Computed values

r²SCAN with HSE06's shift predicts that 50Al2O3–50Sc2O3 glass (mol%) (remark: a learned potential made the glass) has a calculated Tauc gap of 5.75 eV and a refractive index at 633 nm of 1.890.
r²SCAN with HSE06's shift gives Hf0.58Y0.3Al0.12O0.84N0.633 glass (remark: a learned potential made the glass) a calculated Tauc gap of 3.52 eV and a refractive index at 633 nm of 2.304.
r²SCAN with HSE06's shift gives 59.2ZnO–18.3In2O3–22.5WO3 glass (mol%) (remark: a learned potential made the glass) a calculated Tauc gap of 3.08 eV and a refractive index at 633 nm of 2.046.
r²SCAN with HSE06's shift gives amorphous In56Sn29W15 oxide (remark: a learned potential made the glass) a calculated Tauc gap of 3.00 eV and a refractive index at 633 nm of 2.058.
r²SCAN with HSE06's shift gives Si0.76Ca0.24O0.67N0.726 glass (remark: a learned potential made the glass) a calculated Tauc gap of 5.05 eV and a refractive index at 633 nm of 1.828.
r²SCAN with HSE06's shift gives 77.6Ta2O5–9.3Al2O3–13.1HfO2 glass (mol%) (remark: a learned potential made the glass) a calculated Tauc gap of 4.65 eV and a refractive index at 633 nm of 2.079.
r²SCAN with HSE06's shift gives amorphous Hf58Al27Ti15 oxide (remark: a learned potential made the glass) a calculated Tauc gap of 4.39 eV and a refractive index at 633 nm of 2.068.
r²SCAN with HSE06's shift predicts that amorphous Hf40Al26Y22Sc12 oxide (remark: a learned potential made the glass) has a calculated Tauc gap of 5.58 eV and a refractive index at 633 nm of 1.992.